DFT results

ThCr2Si2-type LaNi₂As₂, (101) facet, 3.8 Å film by DFT-r2SCAN → mean distance to the nearest neighbour 2.397 Å, distance between the film's outermost nuclei 2.805 Å, shortest distance between two atoms 2.293 Å
GaAl₂Sb₃ (Imm2), (010) facet, 6.6 Å film by DFT-PBE → mean distance to the nearest neighbour 2.693 Å, distance between the film's outermost nuclei 4.933 Å, shortest distance between two atoms 2.682 Å
C14 Mg2Y (P63/mmc), (10-10) surface, 5.2 Å film by DFT-PBEsol → mean distance to the nearest neighbour 3.059 Å, distance between the film's outermost nuclei 3.753 Å, shortest distance between two atoms 2.884 Å
NaNCO (R3m), (112̄0) facet, 5.2 Å film by DFT (LDA) → mean distance to the nearest neighbour 1.458 Å, distance between the film's outermost nuclei 3.522 Å, shortest distance between two atoms 1.183 Å
Zn3SO2 (Cmc21), (110) surface, 10.2 Å film by DFT-r2SCAN → mean distance to the nearest neighbour 2.002 Å, distance between the film's outermost nuclei 9.023 Å, shortest distance between two atoms 1.879 Å
ZnAl₂P₂I₂ (Fmm2), free-standing 2D crystal, 1 layer by PBE+D3(BJ) → mean distance to the nearest neighbour 2.411 Å, height between the outermost atoms 3.365 Å, lattice constant a 7.684 Å, lattice constant b 8.054 Å
Sr₃CrN₃ (P6₃/m), (0001) facet, 13.1 Å film by DFT-PBE (remark: doubtful) → mean distance to the nearest neighbour 2.123 Å, distance between the film's outermost nuclei 10.48 Å, shortest distance between two atoms 1.727 Å
Ga₂Al₃Sb₅ (C2), (100) facet, 4.9 Å film by DFT-PBEsol → mean distance to the nearest neighbour 2.770 Å, distance between the film's outermost nuclei 4.058 Å, shortest distance between two atoms 2.714 Å